{"formula": "cadmium(II) telluride", "sg": "Pnnm, #58", "experiment": "CdTe (F-43m): density 5.86 g/cm³ (300 K); CdTe (zincblende, F-43m): cohesive energy 2.08 eV per atom", "xc": "r2SCAN+rVV10", "density [g/cm³]": 5.87, "cohesive energy [eV/atom]": 2.39}
{"formula": "AcGaN2", "sg": "P4/nmm, #129", "xc": "r²SCAN", "density [g/cm³]": 9.13, "cohesive energy [eV/atom]": 4.87}
{"formula": "Mg3Ga2Se6", "sg": "C2, #5", "xc": "r²SCAN", "density [g/cm³]": 3.98, "energy above competing phases [meV/atom]": 29, "cohesive energy [eV/atom]": 3.47}
{"formula": "Hf13Mo3N16", "sg": "R3m, #160", "xc": "r²SCAN", "density [g/cm³]": 12.95, "energy above competing phases [meV/atom]": 102, "cohesive energy [eV/atom]": 7.13, "states at Fermi level [per eV per atom]": 0.30}
{"formula": "neodymium iron garnet (Nd3Fe5O12)", "xc": "r2SCAN+U", "density [g/cm³]": 5.94, "energy above competing phases [meV/atom]": 3}
{"formula": "Ga3Te2S", "sg": "C2/m, #12", "xc": "optB86b-vdW", "density [g/cm³]": 4.90, "energy above competing phases [meV/atom]": 26}
{"formula": "Rb2CaHgF6", "sg": "R3", "xc": "r²SCAN", "density [g/cm³]": 4.42, "energy above competing phases [meV/atom]": 48, "cohesive energy [eV/atom]": 3.83}
{"formula": "GdNb15C16", "sg": "Im-3m", "xc": "r²SCAN", "density [g/cm³]": 7.86, "energy above competing phases [meV/atom]": 38, "cohesive energy [eV/atom]": 7.55, "states at Fermi level [per eV per atom]": 0.31}
{"formula": "KBiWMoO8", "sg": "C2, #5", "xc": "r2SCAN+rVV10", "density [g/cm³]": 6.37, "cohesive energy [eV/atom]": 5.52}
{"formula": "Ba3In2Sn2Br2", "sg": "P63/mmc", "xc": "PBEsol", "density [g/cm³]": 5.59, "energy above competing phases [meV/atom]": 31, "states at Fermi level [per eV per atom]": 0.08}
{"formula": "CaIn3", "sg": "Pm-3m, #221", "xc": "MS2", "density [g/cm³]": 6.31, "states at Fermi level [per eV per atom]": 0.43}
{"formula": "Cu6GaGe", "sg": "Pmm2", "xc": "r²SCAN", "density [g/cm³]": 8.87, "energy above competing phases [meV/atom]": 12, "cohesive energy [eV/atom]": 3.80, "states at Fermi level [per eV per atom]": 0.29}
{"formula": "tetragonal AISe", "experiment": "density 5.81 g/cm³ (chalcopyrite, X-ray), cohesive energy 3.122 eV per atom (mass spectrometry)", "xc": "r2SCAN+rVV10", "density [g/cm³]": 5.73, "energy above competing phases [meV/atom]": -18, "cohesive energy [eV/atom]": 3.30}
{"formula": "K3Ti8O8N4", "sg": "P-3m1, #164", "xc": "r²SCAN", "density [g/cm³]": 4.12, "cohesive energy [eV/atom]": 6.07, "states at Fermi level [per eV per atom]": 0.301}
{"formula": "SrMg2As2", "sg": "P6_3/mmc, #194", "xc": "r²SCAN", "density [g/cm³]": 3.77, "energy above competing phases [meV/atom]": 37, "cohesive energy [eV/atom]": 3.31}
{"formula": "ordered Hf0.125Ti0.875O2", "sg": "P-42m, #111", "xc": "r²SCAN", "density [g/cm³]": 4.54, "energy above competing phases [meV/atom]": 14, "cohesive energy [eV/atom]": 6.90}
{"formula": "BaZr4Tc3Sb", "sg": "I4/mmm, #139", "xc": "r²SCAN", "density [g/cm³]": 7.32, "energy above competing phases [meV/atom]": 8, "cohesive energy [eV/atom]": 5.71, "states at Fermi level [per eV per atom]": 0.55}
{"formula": "Pa2GeO6", "sg": "P-1", "xc": "r2SCAN+rVV10", "density [g/cm³]": 8.39, "energy above competing phases [meV/atom]": 97, "cohesive energy [eV/atom]": 7.12}
{"formula": "Sc2HfSiO4(AsO4)2", "sg": "Imma, #74", "xc": "r²SCAN", "density [g/cm³]": 5.22, "energy above competing phases [meV/atom]": 32, "cohesive energy [eV/atom]": 6.04}
{"formula": "ThRe2N6", "sg": "C2/m, #12", "case": "no spin", "xc": "r2SCAN+rVV10", "density [g/cm³]": 9.28, "cohesive energy [eV/atom]": 6.08}
{"formula": "Ag3Nb4S8", "sg": "P63mc", "xc": "r²SCAN", "density [g/cm³]": 5.47, "energy above competing phases [meV/atom]": 6, "cohesive energy [eV/atom]": 4.86, "states at Fermi level [per eV per atom]": 0.26}
{"formula": "CaFe2AsN", "sg": "Cmcm, #63", "xc": "r²SCAN", "density [g/cm³]": 5.56, "energy above competing phases [meV/atom]": -26, "cohesive energy [eV/atom]": 4.49, "states at Fermi level [per eV per atom]": 0.06}
{"formula": "VAlSi10C12", "sg": "P-42m, #111", "xc": "r²SCAN", "density [g/cm³]": 3.30, "cohesive energy [eV/atom]": 6.32}
{"formula": "Hf16Ta2CdGa4C12Bi4", "sg": "P2/m, #10", "xc": "r2SCAN+rVV10", "density [g/cm³]": 11.52, "energy above competing phases [meV/atom]": 21, "cohesive energy [eV/atom]": 6.98, "states at Fermi level [per eV per atom]": 0.23}
{"formula": "Pt3Sc4GeO14", "sg": "R-3m", "xc": "r²SCAN", "density [g/cm³]": 7.49, "energy above competing phases [meV/atom]": 10, "cohesive energy [eV/atom]": 5.79}
{"formula": "In2GaN3", "sg": "Cm, #8", "xc": "r²SCAN", "density [g/cm³]": 6.73, "energy above competing phases [meV/atom]": 22, "cohesive energy [eV/atom]": 3.93}
{"formula": "Pr2HoTaN4", "sg": "C2/c, #15", "xc": "PBEsol", "density [g/cm³]": 10.07, "energy above competing phases [meV/atom]": 22, "states at Fermi level [per eV per atom]": 0.26}
{"formula": "AlZr3Ge2Te3", "sg": "Pmm2, #25", "xc": "r2SCAN+rVV10", "density [g/cm³]": 7.05, "energy above competing phases [meV/atom]": 16, "cohesive energy [eV/atom]": 5.02, "states at Fermi level [per eV per atom]": 0.28}
{"formula": "SrIrSn2", "sg": "Cmcm, #63", "xc": "rev-vdW-DF2", "density [g/cm³]": 8.90, "energy above competing phases [meV/atom]": -34, "states at Fermi level [per eV per atom]": 0.48}
{"formula": "K2ReO3", "sg": "Immm, #71", "xc": "PBEsol", "density [g/cm³]": 4.89, "energy above competing phases [meV/atom]": 126, "states at Fermi level [per eV per atom]": 0.07}
{"formula": "Ca3NTe", "sg": "Pm-3m, #221", "xc": "r²SCAN", "density [g/cm³]": 3.82, "energy above competing phases [meV/atom]": 115, "cohesive energy [eV/atom]": 3.87, "states at Fermi level [per eV per atom]": 0.31}
{"formula": "sodium yttrium bromide", "sg": "P2_1/c, #14", "xc": "r²SCAN", "density [g/cm³]": 3.58, "energy above competing phases [meV/atom]": 11, "cohesive energy [eV/atom]": 3.47}